Computed values

Formula & Space group & Theory & CBM effective mass [m_0] \\
\hline
tetragonal Mg₄Sb₂S & I4/mmm & DFT-r2SCAN & 0.19 \\
trigonal CsPO₂ & P3₁21 & DFT-HSE06 & 3.75 \\